Simulation summary

compound	system	method	remark	result
tantalum-doped cubic SrTiO3 (space group Pm-3m), 12.5% Ti-site substitution, 2.1×10²¹ cm⁻³	neutral dopants in a periodic supercell, undoped r2SCAN lattice parameters, without SOC	LAK on r2SCAN geometries	not checked against measurements; forms that distort the whole host were lower	band velocity relative to the undoped band's (corrected for the array's band folding, at the Fermi surface) 1.04; spectral weight kept by the unfolded band (at the Fermi surface) 99 %; share of the band on Ta (at the Fermi surface) 6.3 %; share of the band on the replaced atom before doping (at the Fermi surface) 12 %
4H-SiC (P63mc) doped with 3.8×10²⁰ cm⁻³ In (0.781% of the C sublattice)	dopants: neutral and periodic, site: hexagonal, neighbors: 4 Si, lattice: undoped r2SCAN, site symmetry: 3m, SOC: off	r²SCAN	not checked against measurements; another form is close in energy, and other methods may prefer it	band velocity relative to the undoped band's (corrected for the array's band folding, valence band, at the level that one hole per dopant would reach) 0.97; spectral weight kept by the unfolded band (valence band, at the level that one hole per dopant would reach) 84 %; share of the band on In (valence band, at the level that one hole per dopant would reach) 0.2 %; share of the band on the replaced atom before doping (valence band, at the level that one hole per dopant would reach) 0.6 %
ZnO (P63mc) with Mn on 2.78% of the Zn sites (1.2×10²¹ cm⁻³)	periodic array of neutral dopants, at the undoped r2SCAN lattice, no spin-orbit coupling	r²SCAN	not checked against measurements	band velocity relative to the undoped band's (corrected for the array's band folding, conduction band, at the level that one electron per dopant would reach) 1; spectral weight kept by the unfolded band (conduction band, at the level that one electron per dopant would reach) 99 %; share of the band on Mn (conduction band, at the level that one electron per dopant would reach) 1.1 %; share of the band on the replaced atom before doping (conduction band, at the level that one electron per dopant would reach) 1.2 %
Si-doped 2H-MoTe2 (P63/mmc) with 2.08% of Te sites substituted (5.4×10²⁰ cm⁻³)	bulk layered material, ordered neutral dopants, lattice constants fixed at pristine r2SCAN+rVV10 values, SOC neglected	r2SCAN on r2SCAN+rVV10 geometries	not checked against measurements	band velocity relative to the undoped band's (corrected for the array's band folding, valence band, at the level that one hole per dopant would reach) 0.76; spectral weight kept by the unfolded band (valence band, at the level that one hole per dopant would reach) 80 %; share of the band on Si (valence band, at the level that one hole per dopant would reach) 0.4 %; share of the band on the replaced atom before doping (valence band, at the level that one hole per dopant would reach) 0.6 %
anatase TiO2 (I41/amd) with Hf/(Hf+Ti) = 3.12% (9.1×10²⁰ cm⁻³)	neutral dopants in a periodic supercell, undoped r2SCAN lattice parameters, without SOC	r²SCAN	not checked against measurements	band velocity relative to the undoped band's (corrected for the array's band folding, conduction band, at the level that one electron per dopant would reach) 1; spectral weight kept by the unfolded band (conduction band, at the level that one electron per dopant would reach) 95 %; share of the band on Hf (conduction band, at the level that one electron per dopant would reach) 0.4 %; share of the band on the replaced atom before doping (conduction band, at the level that one electron per dopant would reach) 3.0 %
4H-SiC (P63mc) with Be on 6.25% of the C sites (3.0×10²¹ cm⁻³)	periodic array of neutral dopants, site beside 4 Si (quasi-cubic), at the undoped r2SCAN lattice, site symmetry 3m, no spin-orbit coupling	r²SCAN	not checked against measurements; another form is close in energy, and other methods may prefer it	band velocity relative to the undoped band's (corrected for the array's band folding, valence band, at the level that one hole per dopant would reach) 0.79; spectral weight kept by the unfolded band (valence band, at the level that one hole per dopant would reach) 61 %; share of the band on Be (valence band, at the level that one hole per dopant would reach) 0.5 %; share of the band on the replaced atom before doping (valence band, at the level that one hole per dopant would reach) 4.4 %
anatase TiO2 (I41/amd) with Ta/(Ta+Ti) = 1.56% (4.6×10²⁰ cm⁻³)	neutral dopants in a periodic supercell, undoped r2SCAN lattice parameters, without SOC	TASK on r2SCAN geometries	not checked against measurements	band velocity relative to the undoped band's (corrected for the array's band folding, at the Fermi surface) 1; spectral weight kept by the unfolded band (at the Fermi surface) 99 %; share of the band on Ta (at the Fermi surface) 0.4 %; share of the band on the replaced atom before doping (at the Fermi surface) 1.5 %
GaSb (space group F-43m) doped with 5.5×10²⁰ cm⁻³ Cd occupying 3.12% of the Ga sublattice	without spin-orbit coupling, r2SCAN+rVV10 cell size and shape kept as before doping, periodically spaced neutral dopants	LAK on r2SCAN geometries	not checked against measurements	band velocity relative to the undoped band's (corrected for the array's band folding, at the Fermi surface) 0.99; spectral weight kept by the unfolded band (at the Fermi surface) 90 %; share of the band on Cd (at the Fermi surface) 2.5 %; share of the band on the replaced atom before doping (at the Fermi surface) 0.8 %
GaAlAs2 in the P-4m2 structure with 6.25% substitution of Al by C (6.8×10²⁰ cm⁻³)	ordered alloy, neutral dopants in a periodic supercell, undoped r2SCAN lattice parameters, without SOC	r²SCAN	not checked against measurements	band velocity relative to the undoped band's (corrected for the array's band folding, conduction band, at the level that one electron per dopant would reach) 0.90; spectral weight kept by the unfolded band (conduction band, at the level that one electron per dopant would reach) 81 %; share of the band on C (conduction band, at the level that one electron per dopant would reach) 5.0 %; share of the band on the replaced atom before doping (conduction band, at the level that one electron per dopant would reach) 0.9 %
In2O3:S (Ia-3, [S] = 9.5×10²⁰ cm⁻³, 2.08% of O sites)	neutral dopants in a periodic supercell, undoped r2SCAN lattice parameters, without SOC	LAK on r2SCAN geometries	not checked against measurements	band velocity relative to the undoped band's (corrected for the array's band folding, conduction band, at the level that one electron per dopant would reach) 1; spectral weight kept by the unfolded band (conduction band, at the level that one electron per dopant would reach) 97 %; share of the band on S (conduction band, at the level that one electron per dopant would reach) 1.2 %; share of the band on the replaced atom before doping (conduction band, at the level that one electron per dopant would reach) 0.9 %
F-43m GaSb with [Mg_Ga] = 1.1×10²¹ cm⁻³ (6.25% of Ga sites)	without spin-orbit coupling, r2SCAN+rVV10 cell size and shape kept as before doping, periodically spaced neutral dopants	LAK on r2SCAN geometries	not checked against measurements	band velocity relative to the undoped band's (corrected for the array's band folding, at the Fermi surface) 0.94; spectral weight kept by the unfolded band (at the Fermi surface) 89 %; share of the band on Mg (at the Fermi surface) 0.9 %; share of the band on the replaced atom before doping (at the Fermi surface) 1.5 %
In2O3:Y (Ia-3, [Y] = 4.8×10²⁰ cm⁻³, 1.56% of In sites)	periodically repeated neutral dopants, site with 6 O neighbors and point symmetry 2, r2SCAN lattice constants of the pristine host, no SOC	r²SCAN	not checked against measurements; another form is close in energy, and other methods may prefer it	band velocity relative to the undoped band's (corrected for the array's band folding, conduction band, at the level that one electron per dopant would reach) 0.99; spectral weight kept by the unfolded band (conduction band, at the level that one electron per dopant would reach) 98 %; share of the band on Y (conduction band, at the level that one electron per dopant would reach) 0.3 %; share of the band on the replaced atom before doping (conduction band, at the level that one electron per dopant would reach) 0.9 %
MgZnO2 (Pmc21) with F on 3.12% of the O sites (1.3×10²¹ cm⁻³)	ordered alloy, periodic array of neutral dopants, site beside 2 Mg and 2 Zn, at the undoped r2SCAN lattice, site symmetry m, no spin-orbit coupling	r²SCAN	not checked against measurements; another form is close in energy, and other methods may prefer it	band velocity relative to the undoped band's (corrected for the array's band folding, at the Fermi surface) 0.98; spectral weight kept by the unfolded band (at the Fermi surface) 97 %; share of the band on F (at the Fermi surface) 1.5 %; share of the band on the replaced atom before doping (at the Fermi surface) 2.1 %
InAs (space group F-43m) doped with 5.6×10²⁰ cm⁻³ Ca occupying 3.12% of the In sublattice	without spin-orbit coupling, r2SCAN+rVV10 cell size and shape kept as before doping, periodically spaced neutral dopants	HSE06 on r2SCAN geometries	not checked against measurements	band velocity relative to the undoped band's (corrected for the array's band folding, at the Fermi surface) 0.89; spectral weight kept by the unfolded band (at the Fermi surface) 93 %; share of the band on Ca (at the Fermi surface) 1.7 %; share of the band on the replaced atom before doping (at the Fermi surface) 0.8 %
GaN (P63mc) with Cl on 6.25% of the N sites (2.7×10²¹ cm⁻³)	periodic array of neutral dopants, at the undoped r2SCAN lattice, no spin-orbit coupling	HSE06 on r2SCAN geometries	not checked against measurements; the structure may be peculiar to so small a cell	band velocity relative to the undoped band's (corrected for the array's band folding, conduction band, at the level that one electron per dopant would reach) 0.96; spectral weight kept by the unfolded band (conduction band, at the level that one electron per dopant would reach) 81 %; share of the band on Cl (conduction band, at the level that one electron per dopant would reach) 3.7 %; share of the band on the replaced atom before doping (conduction band, at the level that one electron per dopant would reach) 4.1 %
P-doped 2H-MoSe2 (P63/mmc) with 1% of Se sites substituted (3.2×10²⁰ cm⁻³)	bulk layered material, ordered neutral dopants, lattice constants fixed at pristine r2SCAN+rVV10 values, SOC neglected	TASK on r2SCAN+rVV10 geometries	not checked against measurements; the mass is rough, as the band is strongly mixed	band velocity relative to the undoped band's (corrected for the array's band folding, at the Fermi surface) 0.89